We ran transition-state theory on optB88-vdW//r²SCAN+rVV10 on the reaction O-H* + Ru(EtCp)2 → O-Ru(EtCp)* + EtCpH (Ru(EtCp)2 = bis(ethylcyclopentadienyl)ruthenium) at a full inhibitor layer of butanoic acid (bound by nPrCOOH + OH* → C4H7O2* + H2O; 0.7 per nm²) on methylated amorphous SiO2 as a model for SiOCH, with 2.8 Si–CH3 nm⁻² and 1.4 OH nm⁻² (1.45 nm² cell, gas at 10 Pa) (remark: not checked against measurements; one patch of a glass that a learned potential made; the slab may have a lower form; with estimated vibrations) and found that its Arrhenius activation energy of the reaction from the adsorbed state (250 °C) is 2.13 eV, its log10 of the rate constant of the reaction from the adsorbed state in s⁻¹ (250 °C) is -7.3, its log10 of the reverse rate constant in s⁻¹ (250 °C) is 7.7, its Arrhenius activation energy of desorption of the gaseous product (250 °C) is 1.45 eV, its log10 of the rate constant of desorption of the gaseous product in s⁻¹ (250 °C) is 5.2 and its log10 of the reaction probability per collision (250 °C) is -20.3.